Ge$_3$HfMgO$_9$(0001) surface (No. 148) by DFT-r2SCAN → valence band maximum below the vacuum level 6.0 eV
CaO$_8$Ti$_4$(02-1) surface (No. 2) by r²SCAN+U+rVV10 → γ$_{surf}$ 1.0 J/m2
ordered Mg$_{0.5}$Zn$_{0.5}$Ta$_2$O$_6$ (No. 65) by RPBE → RPBE adsorption energy of H 0.67 eV
ClGdHf$_3$O$_{23}$Ti$_8$ (No. 1) by DFT-r2SCAN → ρ$_{calc}$ 5.62 g cm⁻³, energy relative to the most stable decomposition products 71 meV atom⁻¹, atomization energy per atom 6.91 eV/atom
KPt2B (P4/mmm) by r²SCAN+rVV10 → atomic volume 22 Å3/atom
K$_2$Sr$_8$Te$_9$ (No. 166) by vdW-DF-cx → calculated band gap 1.8 eV
Mo$_2$O$_{11}$V$_2$ (No. 166) by DFT-HSE06 → calculated band gap 1.8 eV
SrCu3Ti4O12 (Im-3) by r²SCAN+U → atomic volume 10 Å3/atom